Computed values

| Compound | Symmetry | System | Method | Remark | Result |
|---|---|---|---|---|---|
| K3ClBr2 | P-3m1 | - | LDA | - | calculated band gap Eg 4.58 eV |
| CoPtBr6 | C2/m | spins ferromagnetic | rVV10 | - | formation energy per atom -0.55 eV per atom |
| Cu2GaInO4 | P-3m1 | - | PBEsol | doubtful | harmonic average of the effective mass of holes over crystal directions 2.884 m_0 |
| C4Cl3CoO4Ge | R3 | at 1.5 GPa | HSE06+D3(BJ) | - | calculated direct band gap 4.661 eV |
| Na2CdSTe | P3m1 | - | LDA | - | conduction-band effective mass 0.12 m_0 |
| Ag9Cu | C2/m | - | GFN1-xTB (tight binding) | - | mean atomic volume 18.5 Å³/atom |
| Ge5Si8C | R3m | -3% biaxial strain in the (0001) plane, other dimensions held | r2SCAN | - | mean nearest-neighbour (NN) spacing 2.252 Å; shortest Si–neighbor distance in the first coordination shell 2.199 Å; longest Si–neighbour distance in the first coordination sphere 2.367 Å |
| La2AgSi | Fm-3m | - | optB86b-vdW | - | N(E) within ~0.2 eV of EF 0.961 states/eV per atom; Fermi-surface average of vF 2.509 10⁵ m/s; Voigt-Reuss-Hill Poisson ratio ν_VRH 0.344; longitudinal sound velocity vl (polycrystalline) 3.744 km s⁻¹; vt (polycrystal) 1.827 km s⁻¹; θD from the mean sound velocity 206.3 K |